compound, space group, case, functional, strain averaged over the two transverse directions [%]
Ti2Co5NiAl4, I4/mmm, +0.5% uniaxial strain along [001], r2SCAN, -0.187